{"formula": "C7H9NO2S", "sg": "P1", "xc": "r2SCAN+D3(BJ)", "remark": "doubtful", "hole mass (harmonic mean over directions) [m_e]": 4.089}
{"formula": "PtSeO4", "sg": "Cmcm", "case": "at 7.5 GPa", "xc": "r2SCAN meta-GGA", "hole mass (harmonic mean over directions) [m_e]": 2.031}
{"formula": "krypton", "sg": "P63/mmc", "xc": "r2SCAN+D3(BJ)", "hole mass (harmonic mean over directions) [m_e]": 2.257}
{"formula": "scandium oxychloride", "sg": "Pmmn", "xc": "MVS", "hole mass (harmonic mean over directions) [m_e]": 0.936}
{"formula": "CdI2-type silicon disulfide", "sg": "P-3m1", "case": "at 8 GPa", "xc": "r2SCAN+D3(BJ)", "hole mass (harmonic mean over directions) [m_e]": 0.480}
{"formula": "Hf3TiO8", "sg": "R-3m", "case": "at 16 GPa", "xc": "DFT (PBEsol)", "hole mass (harmonic mean over directions) [m_e]": 0.733}
{"formula": "Cs2SCl2Br4", "sg": "I4/mmm", "xc": "HLE16", "remark": "doubtful", "hole mass (harmonic mean over directions) [m_e]": 2.006}
{"formula": "CdSnCl6", "sg": "R-3", "xc": "mBEEF", "remark": "doubtful", "hole mass (harmonic mean over directions) [m_e]": 2.444}